rhombohedral LAO [R-3c], Ta atom occupying an Al lattice site (Ta(Al)); DD-RSH-CAM; d_min(Ta–O), q = +2 1.95 Å; off-center displacement of Ta (charge state +2) 0.00 Å; d_min(Ta–O), q = +1 1.99 Å; off-center displacement of Ta (charge state +1) 0.00 Å; d_min(Ta–O), q = 0 2.02 Å; off-center displacement of Ta (charge state 0) 0.00 Å